Q: What does DFT (PBEsol) give for In₄AlSb₅ (R3m)?
A: The shear modulus (Hill average) is 21.78 GPa, the Young's modulus (Hill average) is 56.16 GPa, the elastic constant C11 is 77.22 GPa, the elastic constant C12 is 30.26 GPa, the elastic constant C13 is 25.44 GPa and the elastic constant C33 is 82.80 GPa.

Q: What does r2SCAN meta-GGA give for K₃Sc₃Se₂STe₃ (Cm) (under uniaxial strain of +1.6% in the [100] direction)?
A: The theoretical band gap is 1.2 eV.

Q: What does EAM (force field) give for Au7Cu (Fm-3m)?
A: The lowest optical phonon at the zone centre (negative if imaginary) is 44.48 cm⁻¹.

Q: What does BEEF-vdW give for Na₃LiCl₃Br (P4/mmm)?
A: The volume is 23 Å³/atom.

Task: estimate the r2SCAN meta-GGA result for CuPt-ordered InGaAs₂.
Answer: density 5.418 g/cm³, mean distance to the nearest neighbour 2.503 Å, lattice constant a 4.164 Å, lattice constant c 20.47 Å and shortest distance from Ga to another atom 2.447 Å

Task: estimate the SevenNet-0 (machine-learned potential) result for Ni₂CuIn (P4/mmm).
Answer: bulk modulus 146 GPa

Task: estimate the DD-r2SCANH result for Ba₄SbTe₂I (I4/mmm) (constrained to the Ba₄SbTe₂Br lattice).
Answer: theoretical smallest direct gap 1.571 eV

Task: estimate the DFT-LDA result for LaIrRh (Imma).
Answer: volume 18 Å³/atom